Computed values

## AgNi2In in P63/mmc
SevenNet-0 (machine-learned potential) results
bulk modulus B: 112 GPa

## BaCu2VS4 in I222
DFT-HSE06 results
formation enthalpy: -1.11 eV atom⁻¹

## Ag2BaS2 in I4/mmm, No. 139
DFT-PBEsol results
remark: doubtful
static dielectric constant ε0: 33.3

## GaTa3 in P4/mmm, No. 123
WC results
remark: doubtful: it includes the strain energy of another functional's geometry
formation enthalpy: -0.16 eV atom⁻¹

## AlNb2C MAX phase
DFT-PBEsol results
lowest Γ-point phonon frequency excluding acoustic modes (imaginary reported as negative): 84.43 cm-1

## TiSi3C4 in R3m, No. 160, under 4 GPa pressure
DFT-PBEsol results
remark: without LO-TO splitting
highest phonon wavenumber at q = 0 (without LO–TO splitting): 873 cm-1

## AgBC4PN3 in R3m, No. 160
PET-OMAD-S (machine-learned potential) results
remark: doubtful: the cell and its end members may not have kept one structure
enthalpy of mixing ΔH_mix from the P-43m end members AgBC4N4 and AgBC4P4: -20.37 meV atom⁻¹

## Sc3Br2ClI6 in Cm, No. 8
r2SCAN+D3(BJ) results
electron band mass: 2.84 m0

## Be2Na2SbAs in P-6m2, No. 187, 1:1 superlattice
DFT (LDA) results
bulk modulus B: 44 GPa

## GaInSc2N4 in P3m1, No. 156, uniaxial strain ∥ [0001]: +1.6%, transverse dimensions constant
evGW0@r2SCAN results
calculated Eg^dir: 2.439 eV

## B3N2As in I-4m2, No. 119, ε_[110] = +1.5%, uniaxial
DFT-PBEsol results
calculated energy gap: 0.66 eV

## Ta2BaO6 in P-31m, No. 162, (11-20) biaxial strain, ε = -1.5%
DFT-PBEsol results
lowest Γ-point phonon frequency excluding acoustic modes (imaginary reported as negative): 24.79 cm-1
ε∞ (isotropic average): 4.058
polarization-averaged long-wavelength refractive index: 2.014

## InAg5O4 in P2/m, No. 10
SevenNet-l3i5 (machine-learned potential) results
remark: doubtful: it relaxed to a cell whose proportions differ from the given one's by over 8%; without LO-TO splitting
highest phonon wavenumber at q = 0 (without LO–TO splitting): 468 cm-1

## PdSr2 in Fm-3m, No. 225
N12 results
bulk modulus B: 27 GPa

## Pb3Ge2S2Se3 in R3m
PET-OMat-S (machine-learned potential) results
lowest Γ-point phonon frequency excluding acoustic modes (imaginary reported as negative): 19.11 cm-1

## Ba3As6N8O6 in P-3, No. 147
DFT-r2SCAN results
formation enthalpy: -0.96 eV atom⁻¹

## BaAgBiSeS2 in Pm
MACE-MPA-0+D3(BJ) (machine-learned potential) results
bulk modulus B: 43 GPa

## SnNbSc in P4/nmm, No. 129, constrained to the ScNbGe lattice
r2SCAN+D3(BJ) results
density of electronic states g(E) within roughly 0.2 eV on either side of the Fermi level: 0.878 states/eV per atom

## Sn6Cu3NiCo2 in R-3, No. 148, under 8 GPa pressure
DFT-PBEsol results
remark: without LO-TO splitting
highest phonon wavenumber at q = 0 (without LO–TO splitting): 287 cm-1

## Sc2AsSe in P4/mmm
DFT-HSE06 results
remark: doubtful: it includes the strain energy of another functional's geometry
formation enthalpy: -1.73 eV atom⁻¹

## MnPt in Pm-3m, No. 221
DFT-r2SCAN results
remark: not the ground state; without LO-TO splitting
highest phonon wavenumber at q = 0 (without LO–TO splitting): 204 cm-1

## NbTa2B4 in Immm, No. 71
r2SCAN+SOC results
formation enthalpy: -0.84 eV atom⁻¹

## CuPt5 in P4/mmm, No. 123, constrained to the Au5Cu lattice
PBEsol+SOC results
density of electronic states g(E) within roughly 0.2 eV on either side of the Fermi level: 1.463 states/eV per atom

## ZnHg3SeTe3 in R3m
Stillinger-Weber (force field) results
lowest Γ-point phonon frequency excluding acoustic modes (imaginary reported as negative): 54.76 cm-1

## AlCuNi2 in P4/mmm, No. 123
SevenNet-l3i5 (machine-learned potential) results
remark: without LO-TO splitting
highest phonon wavenumber at q = 0 (without LO–TO splitting): 317 cm-1

## ZnAgRbS2 in C2/c, No. 15, constrained to the RbNaZnS2 lattice
DFT-r2SCAN results
remark: without LO-TO splitting
highest phonon wavenumber at q = 0 (without LO–TO splitting): 298 cm-1

## SiO2 in P6322
HSE06+BSE results
electron–hole binding energy of the lowest direct excitonic state: 1.335 eV
n_BSE(589 nm): 1.506
experimental value: SiO2 (amorphous): refractive index = 1.46 (infrared); SiO2 (α-quartz, P3121): exciton binding energy = 0.6 eV (single crystal, approximate, absorption edge minus first exciton peak)

## Ca3Zn5S7Se in P3m1
DFT-PBEsol results
electron band mass: 0.21 m0

## WNb2 in I4/mmm, No. 139
DFT-r2SCAN results
lowest Γ-point phonon frequency excluding acoustic modes (imaginary reported as negative): 171.5 cm-1

## KMgPCl6 in P312, +1.2% biaxial strain in the (10-10) plane
DFT-r2SCAN results
remark: without LO-TO splitting
highest phonon wavenumber at q = 0 (without LO–TO splitting): 366 cm-1

## Sc2As in P4/nmm, No. 129
PET-MAD-S 1.6 (machine-learned potential) results
formation enthalpy: -1.08 eV atom⁻¹

## AlGa4Sb3As2 in Imm2, No. 44
DFT-r2SCAN results
hole conductivity effective mass (directional harmonic mean): 0.102 m0